Formula	Space group	System	Theory	Remark	Result
CsOH·2H2O	Pca21	point defect Pr_Cs	HSE06	further charges may be stable; 4f levels left out	(2+/0) CTL above the VBM 5.45 eV; (2+/0) CTL below the CBM 0.97 eV
C	Fd-3m	(B_C + O_C) complex	r2SCAN	-	(1+/0) CTL above the VBM 0.79 eV; (0/1−) CTL above the VBM 2.85 eV; (1−/2−) CTL above the VBM 4.38 eV